First-principles data

the reaction SiH2I2* → SiHI2* + H* on Si-terminated TaSi2(10-12) precovered with 6.5 I per nm², 1.53 nm² cell
functional: rev-vdW-DF2
remark: the barrier may be far too high, as the path may not begin at the reactant's lowest pose; the surface itself rearranges; the search may have missed a lower arrangement of the layer; a lower path, on which other bonds change too, may exist
stretched Si-H bond length in the TS geometry (bond breaking): 2.04 angstrom
TS imaginary mode frequency with a frozen slab (absolute value): 146 cm-1
net adsorbate charge at the transition state from Bader analysis: -0.47 e
ZPE(TS) − ZPE(reactant state): -0.11 eV

amorphous oxide of In and Ga in the atomic ratio 1:1, O atom (bonded to 2 In and 1 Ga; 3.92 Å from the defect) at interstitial H (charge +1; as a hydroxyl; nearest metals In at 2.5 Å, Ga at 2.7 Å, In at 2.7 Å, In at 2.8 Å and Ga at 2.9 Å)
functional: LAK on r2SCAN geometries
remark: such values missed their lab check; a learned potential made the glass
C_Q(¹⁷O): 4.69 MHz

a-In2O3, O atom (bonded to 4 In; 2.66 Å from the defect) at an O vacancy holding two H (charge +2; as one H on metal and a hydroxyl; the missing O was bonded to 4 In; nearest metals In at 2.1 Å, In at 2.1 Å, In at 2.4 Å, In at 2.6 Å and In at 3.5 Å)
functional: r2SCAN meta-GGA
remark: not checked against measurements; a learned potential made the glass; without the cell's charged background, about 0.2 eV higher per unit of positive charge; with the core hole its sign may differ
initial-state contribution to the O 1s binding energy shift from the average over O atoms in the defect-free film: 0.72 eV
O 1s binding energy shift in the initial-state approximation, relative to the same atom without the defect: 0.36 eV

aqueous-phase scission of the silicon–germanium bond in SiH2(GeH3)-GeH3 (a molecular model for SiGe) by the OH⁻ ion, 4 additional explicit water molecules, 1 M etchant, associative mechanism
functional: B3LYP-D4/C-PCM
remark: this method missed its lab check; ωB97M-V's barriers for Ge and SiGe are far above those from measured etch rates
ΔG at 25 °C from the lower to the upper of the two points defining the ωB97M-V barrier: 62.9 kJ mol⁻¹